Simulation summary

| Crystal | Symmetry | Case | Functional | Bulk modulus B0 [GPa] |
|---|---|---|---|---|
| rhombohedral CsClI6 | R-3m | - | DFT (LDA) | 15 |
| tetragonal BiCo2Zr2Sb | P-4m2 | periodic 1/1 multilayer | vdW-DF2 | 104 |
| trigonal SnInNaF6 | P312 | - | DFT-HSE06 | 21 |
| hexagonal GaAgHf | P-6m2 | - | DFT-PBEsol | 131 |
| trigonal ZrSiNbN3 | P3m1 | - | DFT-HSE06 | 290 |
| rhombohedral ZnCuIrEu | R3m | - | DFT-r2SCAN | 72 |
| monoclinic Au2SrBa3O4I2 | Cm | - | MACE-MPA-0 (machine-learned potential) | 40 |
| tetragonal ZnRu3V2 | P4/mmm | - | PET-MAD-S 1.6 (machine-learned potential) | 192 |
| Mg2HgO3 | C2/c | - | PET-OMat-S+D3(BJ) (machine-learned potential) | 136 |
| orthorhombic WNb | Cmmm | - | DFT-PBEsol | 254 |
| monoclinic AgPdNi3 | C2/c | - | SevenNet-l3i5 (machine-learned potential) | 148 |
| monoclinic Hg2MgTeSSe | P2_1 | - | DFT-r2SCAN | 48 |
| rhombohedral AuScS2 | R-3m | - | DFT-PBEsol | 70 |
| trigonal Sr2SF2 | P-3m1 | - | PET-MAD-S 1.6+D3(BJ) (machine-learned potential) | 63 |
| rhombohedral SnZnNa2Cl6 | R3 | - | DFT-PBEsol | 31 |
| orthorhombic Sn2AlGaFe4 | Pmmm | - | DFT-PBEsol | 182 |
| LuCoIrGe2 | I-4m2 | - | DFT-HSE06 | 159 |
| tetragonal InPt2Ti2Sb | I-42d | - | DFT-PBEsol | 148 |
| orthorhombic CuAuY2 | Amm2 | - | DFT-PBEsol | 83 |
| tetragonal AlCuRu2 | P4mm | - | PET-MAD-S 1.6 (machine-learned potential) | 196 |
| monoclinic Cd2Si2P3As | C2 | - | PET-OMAD-S (machine-learned potential) | 77 |
| trigonal Ni4PdCo | P3m1 | - | DFT-PBEsol | 223 |
| LiCo2P2 | I4/mmm | - | DFT-PBEsol | 149 |
| cubic Sc3GeO | Pm-3m | - | DFT-PBEsol | 117 |